Relaxed structures from a DFT study of interstitial O near the interface of Al2O3 on 4H-SiC(0001)

They can include metastable forms and reference structures, such as a clean host or a free molecule. Learned potentials proposed many of the starting structures, and made any amorphous part.

A periodic cell (Al50C75H4O82Si75, charge -2), relaxed in HSE06:
286
Lattice="11.0974 0 0 -0.4268 11.0892 0 0.2194 0.2714 24.2736" pbc="T T T"
C 4.222 4.332 0.039
C 8.116 0.733 0.162
C 7.284 3.672 0.233
C 3.39 7.444 0.249
C 0.382 8.114 0.196
C 5.546 9.567 0.231
C 5.102 1.429 0.315
C 2.095 2.095 0.32
C 1.238 5.132 0.297
C 6.449 6.61 0.253
C 8.624 8.857 0.293
C 2.524 10.365 0.322
C 10.264 2.91 0.409
C 9.414 5.895 0.421
C -0.412 11.082 0.354
Si 4.683 6.089 0.703
Si 6.422 0.203 0.826
Si 5.537 3.197 0.776
Si 2.564 3.848 0.792
Si 1.664 6.913 0.832
Si 6.843 8.341 0.826
Si 8.511 2.428 0.893
Si 7.68 5.379 0.91
Si 3.869 9.127 0.91
Si 0.827 9.783 0.922
Si 8.943 10.617 0.879
Si 3.4 0.983 0.983
Si 0.456 1.699 1.04
Si 10.673 4.657 1.04
Si 9.867 7.624 0.984
C 6.42 0.237 2.749
C 5.547 3.204 2.722
C 2.562 3.93 2.737
C 4.687 6.146 2.674
C 6.862 8.377 2.742
C 3.432 0.976 2.845
C 8.536 2.453 2.797
C 7.69 5.407 2.8
C 1.708 6.891 2.753
C 9.836 7.636 2.847
C 3.846 9.131 2.79
C 0.863 9.842 2.81
C 8.978 10.609 2.783
C 0.434 1.712 2.89
C 10.676 4.668 2.879
Si 5.137 7.87 3.35
Si 9.811 1.234 3.446
Si 6.822 1.971 3.384
Si 3.855 2.723 3.397
Si 0.884 3.444 3.45
Si 8.953 4.175 3.443
Si 5.966 4.926 3.367
Si 2.999 5.658 3.354
Si 0.023 6.409 3.448
Si 8.116 7.14 3.414
Si 2.147 8.61 3.411
Si 10.251 9.372 3.431
Si 7.268 10.103 3.392
Si 4.297 10.842 3.42
Si 1.725 0.476 3.453
C 1.73 0.491 5.333
C 9.824 1.248 5.334
C 6.834 1.981 5.293
C 3.862 2.728 5.302
C 0.884 3.462 5.334
C 8.975 4.197 5.33
C 5.985 4.943 5.28
C 3.009 5.676 5.276
C 0.026 6.42 5.33
C 8.124 7.158 5.309
C 5.142 7.886 5.269
C 2.156 8.624 5.307
C 10.26 9.384 5.318
C 7.273 10.111 5.293
C 4.294 10.848 5.311
Si 6.422 0.254 5.922
Si 3.441 0.999 5.924
Si 0.449 1.734 5.936
Si 8.537 2.477 5.94
Si 5.569 3.225 5.919
Si 2.591 3.962 5.931
Si 10.692 4.695 5.942
Si 7.692 5.436 5.926
Si 4.713 6.171 5.914
Si 1.738 6.903 5.933
Si 9.835 7.657 5.929
Si 6.842 8.389 5.92
Si 3.868 9.121 5.919
Si 0.879 9.857 5.936
Si 8.975 10.61 5.933
C 6.425 0.264 7.806
C 3.447 1.013 7.807
C 0.46 1.745 7.817
C 8.545 2.49 7.827
C 5.586 3.241 7.811
C 2.597 3.971 7.822
C 10.698 4.707 7.824
C 7.709 5.454 7.812
C 4.723 6.186 7.816
C 1.743 6.912 7.823
C 9.844 7.671 7.807
C 6.847 8.404 7.813
C 3.871 9.137 7.814
C 0.889 9.864 7.816
C 8.985 10.623 7.811
Si 8.122 0.757 8.442
Si 5.159 1.514 8.427
Si 2.173 2.246 8.442
Si 10.266 2.977 8.429
Si 9.417 5.956 8.447
Si 0.458 8.14 8.449
Si 8.559 8.9 8.443
Si 2.595 10.378 8.442
Si 10.706 11.1 8.427
Si 7.285 3.751 8.472
Si 4.306 4.462 8.457
Si 1.313 5.193 8.462
Si 6.434 6.679 8.46
Si 3.446 7.419 8.46
Si 5.572 9.634 8.464
C 8.113 0.765 10.331
C 5.164 1.537 10.291
C 2.182 2.26 10.345
C 10.267 2.979 10.302
C 9.444 5.991 10.317
C 6.447 6.692 10.347
C 0.476 8.142 10.34
C 8.564 8.924 10.318
C 2.601 10.401 10.336
C 10.721 11.099 10.303
C 7.307 3.786 10.39
C 4.313 4.463 10.359
C 1.317 5.19 10.366
C 3.446 7.431 10.36
C 5.568 9.645 10.371
Si 3.476 1.042 10.931
Si 0.459 1.746 10.881
Si 8.558 2.493 10.879
Si 10.676 4.718 10.94
Si 0.904 9.866 10.931
Si 8.998 10.645 10.909
Si 6.394 0.29 10.974
Si 5.607 3.239 10.98
Si 2.606 3.979 10.964
Si 4.746 6.2 10.953
Si 1.746 6.905 10.978
Si 9.854 7.716 10.965
Si 6.861 8.418 10.99
Si 3.862 9.161 10.984
Si 7.775 5.544 11.052
H 0.454 1.718 12.359
H 4.716 6.181 12.445
O 8.513 2.415 12.531
O 10.569 4.684 12.525
O 9.138 10.762 12.535
O 6.205 0.388 12.598
O 3.586 1.121 12.585
O 5.631 3.14 12.628
O 2.692 3.986 12.637
O 1.85 6.878 12.639
O 9.779 7.933 12.614
O 6.917 8.337 12.585
O 3.726 9.281 12.633
O 0.905 9.686 12.572
O 8.002 5.78 12.666
Al 8.147 7.535 13.544
Al 4.307 10.98 13.58
Al 9.629 1.121 13.711
Al 6.971 2.374 13.651
Al 3.667 2.707 13.724
Al 9.411 4.191 13.735
Al 2.118 8.576 13.661
Al 10.25 9.521 13.689
Al 2.553 5.462 13.921
O 10.346 2.7 14.211
O 10.579 11.236 14.371
O 8.017 1.063 14.526
O 7.773 3.807 14.519
O 4.956 1.729 14.61
O 8.765 8.996 14.593
O 2.826 10.272 14.626
O 2.137 1.845 14.667
O 3.829 4.335 14.73
O 2.936 7.144 14.709
O 0.592 8.961 14.804
O 1.229 4.654 14.949
Al 1.173 11.121 14.891
Al 0.767 2.891 15.049
O 9.733 5.347 15.112
O 5.333 10.381 15.094
O 7.612 6.952 15.193
Al 7.779 5.243 15.618
Al 6.773 11.257 15.75
Al 0.137 5.618 15.978
Al 3.989 9.655 16.06
Al 8.187 8.486 16.21
Al 4.917 1.526 16.354
Al 4.417 4.471 16.384
O 6.189 4.527 16.474
Al 2.871 7.249 16.476
O 1.009 7.012 16.566
O 6.627 1.621 16.74
O 0.177 2.428 16.671
Al 0.464 8.758 16.66
O 0.768 10.873 16.664
O 4.575 8.037 16.846
O 2.408 8.998 16.848
O 7.417 10.11 16.909
O 3.752 11.165 17.03
O 9.761 8.625 17.065
O 4.14 2.877 17.179
O 3.227 5.605 17.229
O 8.504 4.925 17.282
Al 7.289 3.298 17.457
O 0.285 4.871 17.651
O 7.27 7.547 17.683
Al 0.481 1.087 17.82
Al 10.357 3.455 17.834
Al 2.179 10.635 17.785
O 8.85 2.573 18.04
Al 5.619 7.827 18.273
O 2.162 1.217 18.408
Al 1.885 5.258 18.439
Al 8.396 6.359 18.354
O 0.583 9.029 18.606
O 9.868 11.194 18.604
Al 3.488 2.32 18.73
Al 7.128 10.364 18.683
Al 9.897 9.051 18.875
O 6.517 3.523 19.009
O 5.558 9.556 18.953
O 10.987 2.49 19.238
O 2.455 3.702 19.196
O 9.681 7.185 19.26
O 2.711 10.124 19.344
Al 9.302 1.405 19.385
O 7.494 0.881 19.471
O 5.311 6.502 19.548
O 4.763 1.295 19.575
O 1.744 6.608 19.611
O 8.241 9.396 19.603
O 7.895 5.589 19.816
Al 1.843 8.529 19.789
Al 4.32 10.549 19.806
Al 6.236 4.969 20.098
Al 6.203 2.235 20.191
Al 1.343 2.897 20.417
O 3.47 8.329 20.561
Al 9.271 6.367 20.825
O 5.11 3.661 20.893
O 0.604 4.443 20.919
O 1.294 1.216 21.098
Al 4.436 7.052 21.068
O 10.213 9.634 21.071
O 9.555 1.087 21.195
Al 1.507 5.981 21.335
Al 8.477 9.276 21.411
O 1.382 8.968 21.526
Al 10.615 11.305 21.523
O 3.344 5.741 21.597
O 4.479 10.417 21.561
O 7.275 2.411 21.747
O 10.915 6.841 21.67
O 8.274 7.53 21.71
O 2.715 2.95 21.851
O 9.129 4.869 21.93
O 6.517 5.319 21.935
O 5.747 7.979 21.891
O 7.222 10.429 21.98
Al 2.989 9.418 22.089
Al 3.98 4.16 22.196
Al 8.228 1.011 22.4
Al 10.775 4.513 22.413
Al 7.635 4.032 22.53
Al -0.073 8.501 22.479
Al 5.724 9.659 22.539
Al 6.91 6.891 22.599
Al 2.097 1.5 22.759
O 1.14 5.309 23.148
O 3.527 8.101 23.134
O 2.602 10.922 23.14
O 0.481 0.436 23.207
O 10.525 3.024 23.24
O 9.317 9.22 23.182
H 5.239 1.657 23.493
H 9.652 6.255 23.607

A periodic cell (Al50C75H4O81Si75), relaxed in r2SCAN:
285
Lattice="11.0974 0 0 -0.4268 11.0892 0 0.2194 0.2714 24.2736" pbc="T T T"
C 4.22 4.366 0.038
C 8.127 0.759 0.117
C 10.283 3.018 0.218
C 7.271 3.7 0.226
C 6.442 6.638 0.243
C 3.376 7.494 0.231
C 0.378 8.143 0.189
C 5.546 9.598 0.201
C 0.011 0.045 0.305
C 5.108 1.464 0.286
C 2.104 2.126 0.283
C 1.233 5.156 0.306
C 8.627 8.882 0.274
C 2.519 10.398 0.305
C 9.412 5.931 0.425
Si 4.7 6.102 0.719
Si 6.44 0.233 0.802
Si 8.565 2.475 0.793
Si 5.552 3.223 0.786
Si 2.593 3.859 0.81
Si 1.663 6.937 0.839
Si 6.847 8.361 0.817
Si 0.435 1.785 0.943
Si 7.682 5.399 0.905
Si 3.894 9.162 0.917
Si 0.828 9.811 0.907
Si 8.948 10.643 0.856
Si 3.42 1.017 0.963
Si 10.658 4.667 1.041
Si 9.868 7.644 0.985
C 6.423 0.267 2.723
C 8.553 2.485 2.73
C 5.547 3.232 2.716
C 2.564 3.956 2.737
C 4.684 6.176 2.67
C 1.709 6.918 2.748
C 6.862 8.406 2.729
C 3.432 1.006 2.818
C 0.424 1.757 2.819
C 7.688 5.435 2.79
C 9.835 7.667 2.839
C 3.847 9.159 2.781
C 0.859 9.876 2.785
C 8.98 10.638 2.757
C 10.675 4.699 2.872
Si 1.716 0.517 3.421
Si 9.817 1.268 3.416
Si 6.844 1.998 3.359
Si 3.863 2.744 3.401
Si 0.88 3.467 3.445
Si 8.955 4.195 3.435
Si 5.973 4.949 3.373
Si 3.001 5.682 3.366
Si 8.118 7.164 3.415
Si 5.144 7.897 3.358
Si 2.147 8.641 3.408
Si 10.25 9.4 3.427
Si 7.274 10.13 3.382
Si 4.305 10.874 3.414
Si 0.019 6.433 3.45
C 1.724 0.522 5.306
C 9.826 1.274 5.309
C 6.842 2.007 5.271
C 3.862 2.751 5.295
C 0.882 3.485 5.324
C 8.972 4.218 5.319
C 5.984 4.967 5.276
C 3.008 5.701 5.278
C 0.024 6.444 5.325
C 8.123 7.181 5.304
C 5.142 7.911 5.267
C 2.155 8.652 5.297
C 10.259 9.41 5.309
C 7.274 10.136 5.28
C 4.294 10.875 5.298
Si 6.424 0.282 5.919
Si 3.434 1.022 5.922
Si 0.445 1.759 5.935
Si 8.539 2.5 5.938
Si 5.571 3.246 5.918
Si 2.587 3.984 5.936
Si 10.689 4.717 5.945
Si 7.691 5.459 5.931
Si 4.711 6.196 5.922
Si 1.735 6.93 5.939
Si 9.832 7.683 5.934
Si 6.842 8.415 5.925
Si 3.866 9.148 5.923
Si 0.874 9.888 5.933
Si 8.975 10.639 5.93
C 6.426 0.284 7.8
C 3.443 1.031 7.801
C 0.458 1.763 7.814
C 8.545 2.509 7.823
C 5.585 3.258 7.806
C 2.595 3.989 7.821
C 10.695 4.724 7.824
C 7.708 5.472 7.812
C 4.722 6.206 7.815
C 1.742 6.932 7.823
C 9.842 7.691 7.807
C 6.848 8.424 7.813
C 3.87 9.158 7.813
C 0.888 9.886 7.81
C 8.985 10.644 7.807
Si 8.121 0.778 8.45
Si 5.155 1.532 8.431
Si 2.17 2.265 8.449
Si 10.263 2.994 8.441
Si 2.591 10.397 8.45
Si 10.704 11.121 8.437
Si 7.282 3.768 8.479
Si 4.303 4.482 8.461
Si 1.309 5.213 8.469
Si 9.415 5.975 8.456
Si 6.432 6.699 8.469
Si 3.444 7.439 8.467
Si 0.455 8.162 8.456
Si 8.557 8.922 8.451
Si 5.572 9.655 8.47
C 8.114 0.78 10.338
C 5.161 1.549 10.294
C 2.183 2.274 10.35
C 10.263 2.99 10.314
C 9.438 6.001 10.324
C 0.472 8.156 10.344
C 8.563 8.938 10.325
C 2.598 10.413 10.342
C 10.721 11.113 10.312
C 7.298 3.796 10.395
C 4.309 4.481 10.357
C 1.313 5.204 10.37
C 6.445 6.706 10.353
C 3.444 7.446 10.364
C 5.57 9.661 10.375
Si 3.474 1.051 10.946
Si 0.463 1.759 10.901
Si 8.552 2.506 10.903
Si 8.998 10.657 10.929
Si 6.4 0.305 10.985
Si 5.596 3.254 10.986
Si 2.604 3.993 10.973
Si 10.675 4.729 10.956
Si 4.746 6.214 10.968
Si 1.743 6.918 10.989
Si 9.853 7.723 10.979
Si 6.863 8.431 11.008
Si 3.866 9.173 10.992
Si 0.903 9.876 10.95
Si 7.77 5.548 11.064
H 0.476 1.727 12.376
O 10.562 4.692 12.539
H 4.715 6.192 12.459
O 6.212 0.407 12.613
O 3.597 1.119 12.6
O 8.482 2.44 12.553
O 5.583 3.152 12.639
O 2.707 4.002 12.642
O 1.847 6.885 12.647
O 9.771 7.923 12.625
O 6.914 8.337 12.603
O 3.745 9.292 12.639
O 0.905 9.683 12.588
O 9.129 10.763 12.555
O 7.988 5.762 12.681
Al 8.138 7.517 13.567
Al 4.301 10.935 13.567
Al 6.922 2.336 13.694
Al 3.751 2.751 13.701
Al 9.384 4.152 13.723
Al 2.085 8.557 13.69
Al 10.255 9.49 13.721
Al 9.633 1.095 13.753
Al 2.575 5.471 13.931
O 10.359 2.683 14.192
O 10.6 11.21 14.388
O 8.019 1.036 14.555
O 5.02 1.765 14.619
O 7.761 3.769 14.56
O 8.754 8.98 14.616
O 2.797 10.265 14.633
O 2.169 1.87 14.691
O 3.869 4.358 14.737
O 2.946 7.148 14.72
O 0.558 8.851 14.808
O 1.245 4.667 14.941
Al 1.199 11.19 14.905
Al 0.777 2.91 15.04
O 9.729 5.317 15.109
O 5.31 10.36 15.091
O 7.618 6.916 15.219
Al 7.821 5.207 15.657
Al 6.766 11.203 15.757
Al 0.14 5.617 15.967
Al 3.973 9.642 16.072
Al 8.193 8.435 16.23
Al 4.887 1.505 16.356
Al 4.447 4.47 16.398
O 6.23 4.504 16.524
Al 2.895 7.234 16.489
O 0.143 2.435 16.645
O 1.041 6.975 16.616
Al 0.466 8.716 16.655
O 0.759 10.862 16.659
O 6.59 1.542 16.771
O 4.594 8.022 16.85
O 2.408 8.979 16.86
O 7.409 10.053 16.922
O 3.717 11.154 17.043
O 9.767 8.567 17.089
O 4.137 2.873 17.188
O 3.254 5.595 17.247
O 8.62 4.854 17.326
Al 7.253 3.185 17.433
O 0.271 4.848 17.629
O 7.305 7.459 17.719
Al 0.445 1.091 17.78
Al 10.234 3.495 17.751
Al 2.142 10.611 17.813
O 8.813 2.453 17.943
Al 5.648 7.79 18.263
O 2.12 1.219 18.423
Al 1.858 5.258 18.397
Al 8.461 6.298 18.406
O 0.59 9.012 18.609
O 9.881 11.176 18.644
Al 3.457 2.324 18.73
Al 7.128 10.333 18.689
Al 9.906 8.999 18.894
O 6.554 3.478 19.008
O 5.558 9.523 18.958
O 10.9 2.524 19.199
O 2.404 3.706 19.199
O 9.722 7.139 19.328
Al 9.292 1.408 19.362
O 2.709 10.099 19.365
O 7.49 0.844 19.509
O 5.346 6.454 19.541
O 4.745 1.293 19.564
O 8.228 9.333 19.593
O 1.68 6.53 19.652
Al 1.821 8.479 19.793
Al 4.324 10.559 19.761
O 7.982 5.482 19.873
Al 6.279 4.929 20.079
Al 6.192 2.206 20.186
Al 1.255 2.85 20.319
O 3.434 8.257 20.565
O 5.125 3.657 20.872
Al 9.348 6.261 20.897
Al 4.425 6.984 21.024
O 10.193 9.602 21.043
O 1.294 1.202 21.051
O 0.546 4.266 21.114
O 9.571 1.128 21.212
Al 1.443 5.865 21.367
Al 8.469 9.2 21.385
Al 10.615 11.275 21.447
O 1.364 9.028 21.517
O 4.477 10.394 21.526
O 3.318 5.704 21.612
O 10.951 6.834 21.709
O 8.304 7.453 21.737
O 7.238 2.373 21.765
O 2.785 2.894 21.843
O 6.53 5.294 21.934
O 5.721 7.94 21.88
Al 2.994 9.405 22.025
O 7.229 10.373 21.961
O 9.204 4.702 22.054
Al 3.994 4.136 22.168
Al 8.201 0.961 22.351
Al 7.609 3.998 22.529
Al -0.063 8.494 22.457
Al 5.716 9.633 22.502
Al 6.899 6.868 22.587
Al 2.151 1.472 22.694
Al 10.784 4.197 22.689
O 3.504 8.115 23.134
O 2.608 10.912 23.121
O 0.466 0.514 23.16
O 1.143 5.243 23.192
O 9.323 9.22 23.161
H 5.252 1.705 23.463
H 9.679 6.255 23.611
